Calculated properties

compound & space group & method & remark & effective mass of electrons [m_e] \\
\hline
orthorhombic Cs₂RbKH₄ & #65 & HSE06 hybrid DFT & doubtful & 0.50 \\
monoclinic Cs₂MgZnSTe₂ & #8 & r2SCAN meta-GGA & doubtful & 0.40 \\
CuC2NH2I & P-1 & BEEF-vdW & doubtful & 2.77 \\
monoclinic MgGaScSe₂Te₂ & #5 & r2SCAN meta-GGA & - & 0.56 \\
monoclinic Bi₇SbSe₁₂ & #6 & r2SCAN+D3(BJ) & - & 0.42 \\
Be3PbS3Se & P3m1 & r2SCAN meta-GGA & - & 1.10 \\
hexagonal ScTlSSe & #187 & r2SCAN meta-GGA & doubtful & 0.47 \\
monoclinic ScBiSe₂Cl₂ & #8 & rVV10 & - & 0.71 \\
trigonal LiRhS₂ & #164 & DFT (PBEsol) & doubtful & 0.60 \\
In4AlPSb4 & I-4m2 & TASK & - & 0.06 \\
ScGeIO6 & P312 & HISS & - & 0.68 \\
CsBeP & P4/nmm & r2SCAN meta-GGA & - & 0.28 \\
monoclinic Li₂HgSiSe₃Te & #8 & HSE06 hybrid DFT & - & 0.18 \\
Cu2CdGeS2Se2 & Fmm2 & r2SCAN meta-GGA & - & 0.10 \\
triclinic Ag₂InAlSeS₃ & #1 & r2SCAN meta-GGA & - & 0.18 \\
hexagonal KInO₂ & #194 & r2SCAN+D3(BJ)-ATM & - & 0.33 \\
cubic Pb₆SiO₈ & #216 & DFT (PBEsol) & - & 0.44 \\
trigonal Sn₄TiS₄Se₆ & #156 & rVV10 & doubtful: the gap is so narrow that the bands may be inverted & 0.59 \\
cubic Na₈SeO₃ & #221 & r2SCAN meta-GGA & - & 0.34 \\
orthorhombic Be₃HgS₂Se₂ & #42 & HSE06 hybrid DFT & - & 0.30 \\
triclinic K₂InBiI₅Br & #1 & r2SCAN meta-GGA & - & 0.46 \\
CdZn3O4 & R-3m & DFT-LDA & - & 0.15 \\
tetragonal LiAgGa₂Te₄ & #82 & DFT-LDA & - & 0.12 \\
BiSbTe2I2 & Pm & optB88-vdW & - & 0.38 \\
orthorhombic Cs₂AgTaSe₄ & #70 & DFT (PBEsol) & doubtful & 2.48 \\
MgInGaTe2S2 & P1 & DFT (PBEsol) & - & 0.17 \\
monoclinic Li₂CdGeS₂Se₂ & #5 & optB88-vdW & - & 0.20 \\
tetragonal In₄GaP₅ & #82 & mTASK & - & 0.12 \\
monoclinic NaSbO₂ & #15 & TASK & - & 0.46 \\
orthorhombic HgZnS₂ & #33 & HLE16 & - & 0.22 \\
tetragonal Cd₅S₃Te₂ & #119 & revTPSS & - & 0.09 \\
Al3InPAsSb2 & Amm2 & PBEsol+D3(BJ)-ATM & - & 0.16 \\